First-principles data

trigonal Zn$_{6}$Se$_{2}$STe$_{3}$ [P31m] was studied in r²SCANh (remark: doubtful: it includes the strain energy of another functional's geometry), where its Zn$_{2}$SeTe–Zn$_{2}$STe mixing energy (P3m1 endmembers as reference) equals -1.374 meV/atom.